Computed values

According to r2SCAN, monoclinic Ga2In8Sn [#12] has a ratio of absorption cross-section to particle volume for a small sphere suspended in water at wavelengths of 400 to 700 nm of 4.2 μm²/μm³ and a ratio of absorption cross-section to particle volume for a small sphere suspended in water at wavelengths of 700 to 1350 nm of 1.0 μm²/μm³.
According to r2SCAN, orthorhombic InSc6Zn2 [#71] has a ratio of absorption cross-section to particle volume for a small sphere suspended in water at wavelengths of 400 to 700 nm of 24 μm²/μm³ and a ratio of absorption cross-section to particle volume for a small sphere suspended in water at wavelengths of 700 to 1350 nm of 5.4 μm²/μm³.
According to r2SCAN, monoclinic As2Sc6SeTe3 [#12] has a ratio of absorption cross-section to particle volume for a small sphere suspended in water at wavelengths of 400 to 700 nm of 14 μm²/μm³ and a ratio of absorption cross-section to particle volume for a small sphere suspended in water at wavelengths of 700 to 1350 nm of 13 μm²/μm³.
According to r2SCAN, tetragonal N4NbTi4 [#87] has a ratio of absorption cross-section to particle volume for a small sphere suspended in water at wavelengths of 400 to 700 nm of 18 μm²/μm³ and a ratio of absorption cross-section to particle volume for a small sphere suspended in water at wavelengths of 700 to 1350 nm of 3.8 μm²/μm³.